First-principles data

[DD-PBE0 on HSE06 geometries] ZrHfO₄ in Pc, defect pair of a Sr atom occupying a Hf lattice site and a La atom occupying a Zr lattice site (Sr(Hf)–La(Zr)), polar orthorhombic phase, Hf and Zr in alternate (001) planes, charge 0, spin 1/2, about C1 symmetry, nucleus: Sr with 8 O at 2.31 to 3.11 Å, part of the defect, 5.73 Å from the atom with the most spin (remark: the defect's images may have set the spin's place): quadrupole coupling eQVzz/h of ⁸⁷Sr = -48.6 MHz, net spin on the atom (in its Voronoi cell) = 0.000 electrons
[r2SCAN] amorphous 1:4:1 indium-gallium-zinc oxide, O atom (bonded to 3 Ga and 1 Zn; 2.83 Å from the defect) at an O vacancy holding one H (charge -1; as H on metal; the missing O was bonded to 1 In, 1 Ga and 1 Zn; nearest metals Zn at 2.2 Å, Ga at 2.2 Å, In at 2.5 Å, Ga at 2.8 Å and Zn at 3.1 Å) (remark: not checked against measurements; a learned potential made the glass; it may ionize in a larger cell; metals trap two of the electrons, and in HSE06 such forms are almost never as stable as charge +1; without the cell's charged background, about 0.2 eV higher per unit of positive charge; with the core hole its sign may differ): initial-state O 1s binding-energy shift (relative to its element's mean in the defect-free film) = -0.21 eV, initial-state O 1s binding-energy shift (relative to the same atom without the defect) = -0.05 eV
[r2SCAN ΔSCF on r2SCAN+rVV10 geometries] OH- and NH-covered beta-phase Si₃N₄(0001) (6.0 and 6.0 per nm², respectively), C atom (bonded to 2 H, C and Al; C-C 1.54 Å, C-Al 1.97 Å; one of 2 alike) of intact adsorbed AlEt3, θ = 0.67 nm⁻² (remark: its lab check passed, but had no case like this; the surface is metastable, as it has a lower form): core-level C 1s binding energy (from the vacuum level of the adsorbate-free surface, calibrated to one measured line) = 288.18 eV
[DD-RSH-CAM] 1T-HfS₂, Bi atom occupying a S lattice site (Bi(S)) (remark: a charge may not be stable; this method missed its lab check on levels): emission width at 300 K (hole capture at charge -1) = 0.34 eV
[r2SCAN] In-Zn-O in the amorphous phase (In:Zn at. ratio 1:5), O atom (bonded to 1 In and 3 Zn; 3.46 Å from the defect) at interstitial H (charge +1; as a hydroxyl; nearest metals Zn at 2.3 Å, Zn at 2.4 Å, Zn at 2.8 Å, Zn at 2.8 Å and Zn at 2.8 Å) (remark: such values missed their lab check; a learned potential made the glass): quadrupole coupling C_Q of ¹⁷O = 1.38 MHz, field-gradient asymmetry η = 0.59
[RPBE on r2SCAN geometries] hexagonal NbSi₂ in P6₂22, Hf atom occupying a Nb lattice site (Hf(Nb)), Δμi ≤ 0 and vacancy E_f ≥ 0 as the only bounds on the rich limits, no limits from other compounds (remark: not checked against measurements): solution energy (Nb-rich, Hf from bulk Hf) = 0.23 eV, solution energy (Si-rich, Hf from bulk Hf) = -1.35 eV
[RPBE on r2SCAN+rVV10 geometries] 1T-HfS₂ monolayer, free-standing, with one top-side S point vacancy and one Cs atom (remark: not checked against measurements; may not be converged): barrier to pass through the sheet from where it lands (from above) = 6.18 eV, barrier to pass through the sheet from where it lands (from below) = 6.11 eV
[r2SCAN+rVV10] amorphous SiO₂ surface model (OH coverage = 4.1 nm⁻²), band of the antisymmetric deformation of CH3 bonded to N (2 modes per cell) at the reacting site after the step (O)2Hf(NEtMe)2* + H2O → (O)2Hf(NEtMe)(OH)* + HNEtMe (earlier: Hf(NEtMe)4 binds at O-H and loses NEtMe as HNEtMe, then the grafted group loses NEtMe as HNEtMe to another O-H), lateral cell size 1.5 nm² (remark: such values missed their lab check in r2SCAN+rVV10; one small patch, and a learned potential made the glass; the product may have lower forms): harmonic wavenumber (intensity-weighted mean) = 1483 cm-1, harmonic wavenumber with D in place of H = 1063 cm-1
[RPBE] AlN in P6₃mc, ordered alloy with B on 1 of 4 Al sites, wurtzite-type Al₃BN₄, charge-neutral Cm cell, B ordered in full (0001) layers, (101̄0)[1̄21̄0] shear with the remaining stresses relaxed to zero (remark: not checked against measurements; the cell distorts with no load, and only one orientation of that was followed; B has broken a bond, so the cell is no longer wurtzite; earlier instabilities weren't tested): ideal shear strength (first peak of the true stress) = 11.0 GPa, engineering shear strain at the peak stress = 21 %, change in the ideal shear strength from the pure host's = -38.9 %
[r2SCAN-D4//ωB97X-D3(BJ)] gas-phase ligand exchange Ti(N(CH3)2)2Cl2 + Al(CH3)3 → Ti(N(CH3)2)2(CH3)Cl + Al(CH3)2Cl (remark: not checked against measurements): transition-state enthalpy at 298 K (relative to the separated reactants, singlet path, step 1 of 2) = -23.2 kJ/mol
[PW6B95-D3(BJ)//ωB97X-D3(BJ)] oxidative addition Ru(CH₂CHCHCH₂)(CO)₂(g) + CH₄(g) → RuH(CH₂CHCHCH₂)(CH₃)(CO)₂(g) (remark: the same calculation in ωB97M-V missed its lab check on activation energies): transition-state enthalpy at 298 K (relative to the separated reactants, singlet path, step 1 of 2) = 40.4 kJ/mol
[HSE06//r2SCAN+rVV10] rearranged form of hydroxylated tetragonal SrTiO3(001), SrO-ended, with OH that bridge two Sr and lattice OH, after adsorbing 0.8 HCl per nm², removal of one surface atom as H2O(g), 1.21 nm² cell (remark: not checked against measurements; a rebuilt layer, which a real surface needn't reach; an upper bound): removal energy (at the easiest site found, with any ligands taken from the surface) = 0.73 eV
[r2SCAN] baddeleyite-type HfO₂, defect pair of a Ta atom occupying a Hf lattice site and an Al atom occupying a Hf lattice site (Ta(Hf)–Al(Hf)), charge 0, atom: Ta with 7 O at 1.95 to 2.26 Å, part of the defect: Bader charge of Ta (ground state) = 2.93 e
[LAK on r2SCAN geometries] amorphous Ga-Zn oxide (Ga:Zn = 5:1), O atom (bonded to 2 Ga and 1 Zn; 3.62 Å from the defect) at interstitial H (charge -1; as a hydroxyl; nearest metals Ga at 2.3 Å, Ga at 2.4 Å, Ga at 2.6 Å, Ga at 2.7 Å and Zn at 3.1 Å) (remark: such values missed their lab check; a learned potential made the glass; metals trap two of the electrons): quadrupole coupling C_Q of ¹⁷O = 4.90 MHz
[rev-vdW-DF2] SiH₃CH₃ on Cl-precovered (7.2 Cl/nm²) Ru/Si-terminated CsCl-type RuSi(110), simulation cell of 0.97 nm² in the surface plane (remark: the layer rearranges into a higher form than its reference, and a lower one may exist): shortest bond from adsorbate Si to surface Ru = 2.52 Å, shortest bond from adsorbate H to surface Ru = 1.67 Å, C-H bond length within the adsorbate = 1.10 Å, C-Si bond length within the adsorbate = 1.87 Å, longest Si-H bond length within the adsorbate = 1.71 Å
[r2SCAN on HSE06 geometries] zinc blende SiGe in F4̄3m, Mn in an interstitial position (Mnᵢ), an ordered alloy, charge +1, spin 2, about C3v symmetry, nucleus: Ge with 4 Si at 2.40 to 2.46 Å and 1 Mn at 2.81 Å, 2.81 Å from the atom with the most spin, mean of 3 alike (remark: the isotropic part lacks core polarization): isotropic ⁷³Ge hyperfine coupling a = -2.71 MHz, axial ⁷³Ge hyperfine coupling b (A∥ = a + 2b) = -0.77 MHz
[r2SCAN] hexagonal GaN (P63mc) with Hf substituting for 6.25% of the Ga atoms (2.7×10²¹ cm⁻³), ordered array of charge-neutral dopants, undoped r2SCAN cell parameters, dopant point group 3m (remark: not checked against measurements): mean nearest-neighbor distance of Hf = 2.021 Å, shortest nearest-neighbor distance of Hf = 2.019 Å, longest nearest-neighbor distance of Hf = 2.027 Å, displacement of Hf from the lattice site = 0.02 Å, mean nearest-neighbor distance of the replaced atom in the undoped host = 1.948 Å
[rev-vdW-DF2] TiBr₄* on Si-terminated C54-TiSi₂(111) with 3.7 preadsorbed N(CH₃)₂* per nm², simulation cell of 1.36 nm² in the surface plane (remark: this method missed its lab check on clean surfaces; an adsorbed state may be short-lived; it binds differently on the clean surface): change in adsorption energy from the clean surface (positive if weaker) = 0.28 eV
[ωB97M-V/SMD//B3LYP-D4] reaction in which HF₂⁻ cleaves the Ti–N bond of TiF₃-NH₂, a model fragment of an oxidised titanium nitride surface, in an aqueous medium, plus 3 explicit H2O, etchant conc. 1 M, route beginning with attachment of the incoming group to the metal (remark: this method missed its lab check; another path, with a much lower barrier, may be taken instead; the metal has fewer neighbors than in many solids, so may react far more easily than its film; the metal may hold too few waters; ωB97M-V's barriers on metals are below measured ones): gas-phase electronic part of the Gibbs energy barrier at 25 °C = -4.8 kJ/mol, continuum solvation part of the Gibbs energy barrier at 25 °C = 54.7 kJ/mol, zero-point part of the Gibbs energy barrier at 25 °C = -4.5 kJ/mol, thermal enthalpy part of the Gibbs energy barrier at 25 °C = 0.1 kJ/mol, entropic (-TΔS) part of the Gibbs energy barrier at 25 °C = -0.1 kJ/mol
[r2SCAN+rVV10 with HSE06 band edges] triclinic Ge₄Se₃S in P1̄, Br atom occupying a Se lattice site (Br(Se)), atomically ordered alloy, substitution at the 2i Wyckoff site, 3 neighbouring Ge atoms, average site–Ge distance 2.56 Å (remark: this method missed its lab check): highest stable charge = 1 e, lowest stable charge = -1 e
[LC-ωPBE] a Si dangling bond (backed by two Si and one Ge) near the interface of SiO2 on Si0.5Ge0.5(001) strained to Si, 0.8 Å into the Si0.5Ge0.5 from interface 2, total charge 0, reaction: Si• + HCl → Si-Cl + H (remark: one path at one site in one model; a route with other bond changes is lower; the released atom ends up bonded, not free; not checked against measurements): forward barrier = 0.82 eV, reverse barrier = 1.77 eV
[RPBE on r2SCAN geometries] an extra Au atom in amorphous Ru80P20, relaxed from the largest voids, mean over sites (remark: not checked against measurements; a learned potential made the glass): solution energy (against bulk Au) = 1.69 eV
[r2SCAN-D4/SMD//B3LYP-D4] Ti–O bond cleavage in Ti(OH)₃-OTi(OH)₃ (a cluster model of TiO₂) by H₃PO₄ in aqueous solution, etchant at 1 mol/L, no additional explicit waters, path with prior binding of the new group to the metal (remark: this method missed its lab check; the metal has fewer neighbors than in many solids, so may react far more easily than its film; the metal may hold too few waters; ωB97M-V's barriers on metals are below measured ones; forms with a further bridge, which can be much lower, were left out): Gibbs energy barrier at 25 °C (largest rise from the reactants or any minimum reached first) = 57.8 kJ/mol, log10 of the Eyring rate per bond in s⁻¹ (25 °C, 1 mol/L of etchant) = 2.7
[rev-vdW-DF2] uncovered (0001) face of ruthenium, band of the antisymmetric C-H stretch of CH3 bonded to N (the highest in wavenumber of 3 such; 2 modes per cell) at the reacting site after the step Ta(NMe2)5 → Ta(NMe2)4* + NMe2*, lateral cell size 1.0 nm² (remark: the product may have lower forms): mean length of the stretching bonds = 1.098 Å
[PBEsol] a single Au adatom at a B step (with a triangular microfacet) of Re(0001) (remark: the same calculation in r2SCAN+rVV10 missed its lab check on barriers): hopping barrier on the upper terrace = 0.195 eV, hopping barrier along the step's foot = 0.541 eV, barrier for descending the step by a hop, from its upper edge = 0.141 eV, Ehrlich-Schwoebel barrier by a hop (descent saddle less terrace saddle) = -0.060 eV
[G0W0@ωB97X-D3(BJ)//ωB97X-D3(BJ)] gaseous LaCl3(SMe2), name: trichloro(dimethyl sulfide)lanthanum (remark: not checked against measurements): binding energy of occupied level 1 (counted from the highest, with levels of like energy grouped) = 10.7 eV, binding energy of occupied level 2 (counted from the highest, with levels of like energy grouped) = 11.0 eV, binding energy of occupied level 3 (counted from the highest, with levels of like energy grouped) = 11.3 eV, binding energy of occupied level 4 (counted from the highest, with levels of like energy grouped) = 11.7 eV, binding energy of occupied level 5 (counted from the highest, with levels of like energy grouped) = 11.9 eV, binding energy of occupied level 6 (counted from the highest, with levels of like energy grouped) = 12.8 eV
[PBEsol] cubic Nb in Im3̄m, Cr-vacancy complex (V(Nb)–Cr(Nb)), at the global minimum of its migration energy profile: local moment on the solute = 0.0 μB, change in the total moment from the defect = 0.0 μB
[r2SCAN ΔSCF] zinc blende InP in F4̄3m, defect pair of a P antisite on the In site and an O atom occupying a P lattice site (P(In)–O(P)), charge +1, atom: P with 3 P at 2.25 Å, part of the defect (remark: such values missed their lab check, which had only other elements; one k-point can split like atoms by about 0.3 eV): core-level P 2p binding-energy shift (relative to the perfect crystal) = 2.08 eV, initial-state part of the P 2p shift (relative to the perfect crystal) = 1.80 eV, final-state (screening) part of the P 2p shift (relative to the perfect crystal) = 0.28 eV
[r2SCAN+rVV10//rev-vdW-DF2] the reaction HfBr4* + Si* → HfBr3* + SiBr* on Si-terminated HfSi(210) (axes b < c < a) (remark: the same calculation in rev-vdW-DF2 missed its lab check): activation barrier from the separately adsorbed reactants = 1.42 eV
[r2SCAN] additional tin atom in the amorphous TiO₂ matrix, charge state +4, averaged over cells (remark: a learned potential made the glass): Bader charge of Sn (at the transition state of migration) = 2.51 e, net spin moment (at the transition state of migration) = 0.0 μB, distance from Sn to its nearest atom (at the transition state of migration) = 1.95 Å, strain energy of the glass (at the transition state of migration) = 7.69 eV
[r2SCAN on HSE06 geometries] monoclinic ZrO2 in P21/c, Sc on Zr's site next to a vacancy of O, charge 0, spin 1/2, on the O site with 3 Zr at a mean 2.09 Å, about C1 symmetry, nucleus: Sc with 6 O at 2.06 to 2.22 Å, part of the defect, 4.16 Å from the atom with the most spin: net spin on the atom (in its Voronoi cell) = 0.125 electrons
[LAK on r2SCAN geometries] amorphous 2:1:3 indium-gallium-zinc oxide, Zn atom (bonded to 4 O; 3.10 Å from the defect) at an O vacancy holding one H (charge +1; as H on metal; the missing O was bonded to 1 In, 1 Ga and 1 Zn; nearest metals Zn at 1.9 Å, In at 2.2 Å, In at 3.0 Å, Zn at 3.1 Å and Zn at 3.1 Å) (remark: such values missed their lab check; a learned potential made the glass; includes a lasting rearrangement of the glass; the sign means little, as η is near 1): quadrupole coupling C_Q of ⁶⁷Zn = -18.1 MHz